Ba2ThAs2Se (P-3m1) by r2SCAN+rVV10 → crystal density 6.18 g/cc, E_coh per atom 5.11 eV atom⁻¹